Computed values

formula & symmetry & system & functional & remark & result \\
\hline
tetragonal polymorph of HfO2 (P42/nmc) with 9.38% of its cation sites taken by La and 9.38% by P & - & fully relaxed, single Hf26La3P3O64 SQS & DFT-PBEsol & not checked against measurements; the tetragonal cell is distorted, and is tetragonal only on average & orientationally averaged ε∞ 4.89 \\
gas-phase ion-pair formation e⁻ + ZnCl2(NHMe2) → ZnCl2⁻ + HNMe2⁺ + e⁻ & - & - & B2GP-PLYP-D3(BJ)//ωB97X-D3(BJ) & not checked against measurements & Eth (thermochemical, 0 K) 8.19 eV \\
α-quartz silica & - & complex of zirconium incorporated on the silicon sublattice and a hydrogen interstitial defect, charge 0, spin 1/2, about C1 symmetry, nucleus: Si with 4 O at 1.61 to 1.67 Å, 3.14 Å from the atom with the most spin & DFT-HSE06 & this charge is never the stable one; the isotropic part lacks core polarization & ²⁹Si isotropic hyperfine coupling constant -11.6 MHz; ²⁹Si dipolar hyperfine coupling T (A∥ = a_iso + 2T) -4.39 MHz \\
amorphous oxide with a metal composition of In:Ga:Zn = 1:3:2 & - & O atom (bonded to 3 Ga and 1 Zn at 1.88 to 2.13 Å), quenched structure 4, no defects & r2SCAN with semicore states & such values missed their lab check; a learned potential made the glass & C_Q(¹⁷O) 3.58 MHz \\
gas-phase reaction Ta(OMe)5 + H2O → Ta(OH)(OMe)4 + MeOH & - & - & transition-state theory on PBE0-D3(BJ) & not checked against measurements; the saddle lies below the separated products; the reactants first form a complex; the barrier from the reactants' complex may be much higher & decadic logarithm of the rate per molecule (s⁻¹) at T = 200 °C with 100 Pa of the co-reactant 3.7; decadic logarithm of the rate per molecule (s⁻¹) at T = 300 °C with 100 Pa of the co-reactant 3.3; decadic logarithm of the rate per molecule (s⁻¹) at T = 400 °C with 100 Pa of the co-reactant 3.1 \\
amorphous InGaZnO4 quenched at 270 K/ps & - & O atom (bonded to 1 Ga and 3 Zn at 1.83 to 2.15 Å), quenched structure 8, no defects & HSE06 on r2SCAN geometries & such values missed their lab check; a learned potential made the glass & C_Q(¹⁷O) -3.25 MHz \\
B-Ta2O5 & C2/c & Zn on Ta's site & DFT-HSE06 & - & minimum Zn–O interatomic distance in charge state -3 1.95 angstrom; distance of the Zn atom from the lattice site, charge -3 0.04 angstrom \\
reaction TaF4Cl(g) + e⁻ → TaF3Cl⁺(g) + F(g) + 2e⁻ & - & - & B2GP-PLYP-D3(BJ)//ωB97X-D3(BJ) & not checked against measurements & Eth (thermochemical, 0 K) 13.35 eV \\
sinoite (disilicon dinitride oxide) & - & complex of carbon incorporated on the nitrogen sublattice and a vacancy on the nitrogen sublattice, charge -1, spin 1/2, about C1 symmetry, nucleus: Si with 1 O at 1.64 Å and 2 N at 1.72 to 1.75 Å, with the most spin & DD-PBE0 on HSE06 geometries & - & Voronoi atomic spin population ρ 0.421 electrons \\
the gas-phase dissociative ionization e⁻ + CFCl2 → CFCl + Cl⁺ + 2 e⁻ & - & - & r2SCAN-D4//ωB97X-D3(BJ) & not checked against measurements & Eth (thermochemical, 0 K) 15.85 eV \\
electron-attachment-induced cleavage of vapor-phase CoOF into neutral CoF and the atomic oxygen anion & - & - & B2GP-PLYP-D3(BJ)//ωB97X-D3(BJ) & not checked against measurements; a ground state's spin is unsure & Eth (thermochemical, 0 K) 3.40 eV \\
a shorted capacitor of polar (Pca21) Hf0.5Zr0.5O2 (001) between W(110) electrodes & - & 8 cation planes thick, ordered alloy, bcc W strained to fit the film, abrupt single-domain model, polarization counted from cubic fluorite, with 1/2 O removed and 1/2 F added for each outermost cation at its top interface, polarized toward the top interface, planes counted from the interface that the polarization points away from & r2SCAN+rVV10 & not checked against measurements & polar cation–anion off-centring along the film normal in cation layer 2 0.29 angstrom; polar cation–anion off-centring along the film normal in cation layer 3 0.30 angstrom; polar cation–anion off-centring along the film normal in cation layer 4 0.30 angstrom; polar cation–anion off-centring along the film normal in cation layer 5 0.31 angstrom; polar cation–anion off-centring along the film normal in cation layer 6 0.31 angstrom; polar cation–anion off-centring along the film normal in cation layer 7 0.31 angstrom \\